{"compound": "a-InGaZnO4 (cooling rate 270 K/ps)", "system": "O atom (bonded to 1 Ga and 3 Zn; 2.69 Å from the defect) at interstitial H (charge +1; as a hydroxyl; nearest metals Ga at 2.3 Å, Zn at 2.5 Å, Zn at 2.7 Å, In at 2.8 Å and In at 3.5 Å)", "method": "r²SCAN", "remark": "such values missed their lab check; a learned potential made the glass; includes a lasting rearrangement of the glass", "quadrupole coupling C_Q of ¹⁷O [MHz]": -2.31, "field-gradient asymmetry η": 0.85}